First-principles data

compound	space group	functional	ρ [g/cc]	decomposition energy ΔE_d (compound minus competing phases) [meV per atom]	cohesive energy [eV per atom]
Gd2Bi4O9	P42/mcm	DFT-r2SCAN	8.48	67	4.91